In-Ga-Zn oxide (amorphous, 3:2:1 metal atomic ratio), O atom (bonded to 3 In; 3.08 Å from the defect) at interstitial H (charge +1; as a hydroxyl; nearest metals In at 2.6 Å, Ga at 2.6 Å, In at 2.8 Å, In at 3.1 Å and In at 3.1 Å)
functional: r²SCAN
remark: such values missed their lab check; a learned potential made the glass; includes a lasting rearrangement of the glass
¹⁷O quadrupole coupling C_Q (eQV_zz/h): 2.21 MHz
quadrupole asymmetry parameter η: 0.40

In-Ga-Zn oxide (amorphous, 1:1:2 metal atomic ratio), O atom (bonded to 1 In and 2 Zn; 2.88 Å from the defect) at interstitial H (charge -1; as H on metal; nearest metals Zn at 1.7 Å, In at 2.0 Å, Zn at 2.5 Å, Ga at 3.1 Å and Zn at 3.1 Å)
functional: r²SCAN
remark: such values missed their lab check; a learned potential made the glass; usually not the lowest form at this charge; the sign means little, as η is near 1
¹⁷O quadrupole coupling C_Q (eQV_zz/h): 4.32 MHz
quadrupole asymmetry parameter η: 0.99

In-Ga-Zn oxide (amorphous, 3:1:2 metal atomic ratio), O atom (bonded to 2 In and 2 Zn at 1.95 to 2.21 Å), undefected host, quenched structure no. 3
functional: LAK on r²SCAN geometries
remark: such values missed their lab check; a learned potential made the glass
¹⁷O quadrupole coupling C_Q (eQV_zz/h): 0.71 MHz

am-Ga2O3, O atom (bonded to 3 Ga; 3.49 Å from the defect) at interstitial H (charge -1; as a hydroxyl; nearest metals Ga at 2.2 Å, Ga at 2.7 Å, Ga at 3.0 Å, Ga at 3.2 Å and Ga at 3.3 Å)
functional: HSE06 on r²SCAN geometries
remark: such values missed their lab check; a learned potential made the glass; metals trap two of the electrons, and in HSE06 such forms are almost never as stable as charge +1; includes a lasting rearrangement of the glass
¹⁷O quadrupole coupling C_Q (eQV_zz/h): 6.96 MHz

In-Ga-O in the amorphous phase (In:Ga at. ratio 3:1), O atom (bonded to 3 In and 1 Ga at 2.02 to 2.13 Å), undefected host, quenched structure no. 1
functional: HSE06 on r²SCAN geometries
remark: such values missed their lab check; a learned potential made the glass
¹⁷O quadrupole coupling C_Q (eQV_zz/h): 0.37 MHz

am-InGaZnO4, O atom (bonded to 2 In and 2 Zn; 3.16 Å from the defect) at an O vacancy holding one H (charge +1; as H on metal; the missing O was bonded to 1 In, 1 Ga and 1 Zn; nearest metals Zn at 2.0 Å, Ga at 2.0 Å, In at 2.5 Å, Ga at 2.7 Å and Ga at 3.1 Å)
functional: LAK on r²SCAN geometries
remark: such values missed their lab check; a learned potential made the glass; the sign means little, as η is near 1
¹⁷O quadrupole coupling C_Q (eQV_zz/h): 1.47 MHz

Ga-Zn-O in the amorphous phase (Ga:Zn at. ratio 1:2), O atom (bonded to 2 Ga and 1 Zn; to 2 Ga and 2 Zn without the defect; 3.69 Å from the defect) at an O vacancy holding one H (charge +1; as H on metal; the missing O was bonded to 2 Ga and 1 Zn; nearest metals Ga at 1.8 Å, Zn at 1.9 Å, Zn at 2.5 Å, Ga at 3.2 Å and Zn at 3.6 Å)
functional: r²SCAN
remark: such values missed their lab check; a learned potential made the glass; includes a lasting rearrangement of the glass
¹⁷O quadrupole coupling C_Q (eQV_zz/h): 3.05 MHz
quadrupole asymmetry parameter η: 0.86

amorphous In-Ga-Zn oxide (In:Ga:Zn = 10:1:1), O atom (bonded to 3 In and 1 Ga at 1.84 to 2.32 Å) (the higher in coupling of 2 such), defect-free, quenched sample 1
functional: r²SCAN
remark: such values missed their lab check; a learned potential made the glass
¹⁷O quadrupole coupling C_Q (eQV_zz/h): -1.85 MHz
quadrupole asymmetry parameter η: 0.56

amorphous In-Ga-Zn oxide (In:Ga:Zn = 2:1:2), O atom (bonded to 1 In and 3 Zn at 1.95 to 2.22 Å), defect-free, quenched sample 3
functional: LAK on r²SCAN geometries
remark: such values missed their lab check; a learned potential made the glass
¹⁷O quadrupole coupling C_Q (eQV_zz/h): -3.47 MHz

In-Ga-Zn oxide (amorphous, 3:1:1 metal atomic ratio), O atom (neighbours In at 2.18 Å (which has 5 O), In at 2.22 Å (5 O), In at 2.36 Å (6 O), In at 2.39 Å (5 O); 2.61 Å from the defect) at an O vacancy holding one H (charge +1; as H on metal; the missing O was bonded to 3 In and 1 Ga; nearest metals Ga at 2.0 Å, In at 2.3 Å, In at 2.4 Å, In at 2.5 Å and In at 2.9 Å)
functional: r²SCAN
remark: such values missed their lab check; a learned potential made the glass
¹⁷O quadrupole coupling C_Q (eQV_zz/h): 2.01 MHz
quadrupole asymmetry parameter η: 0.20

In-Ga-Zn oxide (amorphous, 2:1:1 metal atomic ratio), O atom (bonded to 1 In, 1 Ga and 1 Zn; to 1 In, 1 Ga and 2 Zn without the defect; 2.65 Å from the defect) at an O vacancy holding two H (charge 0; as two H on metals; the missing O was bonded to 1 In, 1 Ga and 1 Zn; nearest metals Zn at 1.5 Å, Ga at 2.0 Å, In at 2.2 Å, Ga at 2.8 Å and Zn at 3.7 Å)
functional: HSE06 on r²SCAN geometries
remark: such values missed their lab check; a learned potential made the glass
¹⁷O quadrupole coupling C_Q (eQV_zz/h): 4.32 MHz

In-Ga-Zn oxide (amorphous, 1:1:4 metal atomic ratio), O atom (neighbours Ga at 1.89 Å (which has 4 O), Zn at 1.96 Å (4 O), Zn at 2.04 Å (4 O), Zn at 2.09 Å (5 O); 2.46 Å from the defect) at an O vacancy (charge +2; the missing O was bonded to 1 In and 3 Zn; nearest metals Zn at 2.0 Å, Zn at 2.3 Å, In at 2.4 Å, Zn at 2.6 Å and Zn at 3.3 Å)
functional: LAK on r²SCAN geometries
remark: such values missed their lab check; a learned potential made the glass; the sign means little, as η is near 1
¹⁷O quadrupole coupling C_Q (eQV_zz/h): -2.81 MHz
quadrupole asymmetry parameter η: 0.91